formula	space group	system	functional	remark	lowest eigenvalue of the elastic dipole tensor in charge state 0 (positive for lattice expansion) [eV]	median of the three elastic dipole tensor eigenvalues for the defect with charge 0 (positive when the crystal tends to expand) [eV]	largest eigenvalue of the defect force-dipole tensor at charge 0 (positive when the defect expands the lattice) [eV]
4H-silicon carbide	P63mc	complex formed by a vacancy on the C sublattice and antisite Si on the C sublattice (V_C–Si_C), energetically preferred configuration in each charge state	DFT-r2SCAN	not checked against measurements	8.9	9.7	36.6